PBEsol on HSE06 geometries predicts that Y_Zr–V_O in ZrHfO4 (No. 7) (polar orthorhombic phase, Hf and Zr in alternate (001) planes, charge 0, spin 1/2, on the O site with 1 Hf and 2 Zr at a mean 2.11 Å, about C1 symmetry, nucleus: Hf with 7 O at 2.04 to 2.27 Å, 3.52 Å from the atom with the most spin) has a net spin on the atom (in its Voronoi cell) of 0.007 electrons.

r2SCAN+rVV10 predicts that rutile TiO2 codoped with 1 La_Ti and 1 Sb_Ti per 16 f.u. (lowest-energy configuration found, relaxed to zero stress, space group P1, parent rutile axes with a ≤ b) (remark: not checked against measurements; the rutile cell is partly reconstructed; the rutile cell can't hold a distortion that may lower it; the cell is polar, so this may be a frozen ferroelectric's response; undoped rutile TiO2 comes out much too soft; includes local shifts around the defects) has an ionic polarization from formal charges of 13.8 μC/cm².

r2SCAN+rVV10//rev-vdW-DF2 predicts that Al(CH3)3 adsorbed on Al/Sc-terminated Al3Sc(111) precovered with 2.5 (MeCp) per nm² (supercell area of 2.03 nm²) (remark: the same calculation in rev-vdW-DF2 missed its lab check on clean surfaces; the surface itself rearranges; may include a further rebuilding of the surface; the clean surface's cell may differ in width; it binds differently on the clean surface) has a change in adsorption energy from the clean surface (positive if weaker) of 0.46 eV.

RPBE//rev-vdW-DF2 predicts that the reaction MoCl5(g) + 9 SiH2I2(g) → MoSi2(s) + 9/2 SiI4(g) + 5/2 SiCl2(g) + 9 H2(g) (remark: this method missed its lab check, putting depositions too far uphill) has an electronic reaction energy of -0.53 eV, a reaction free energy with each gas at 1 bar (200 °C) of -3.49 eV, a reaction free energy with each gas at 1 bar (300 °C) of -4.02 eV and a reaction free energy with each gas at 1 bar (400 °C) of -4.57 eV.